DFT results

Q: What does PET-OMat-S+D3(BJ) (machine-learned potential) give for HgZn2S3 [R3m, No. 160]?
A: The volume per atom is 21.5 Å³/atom.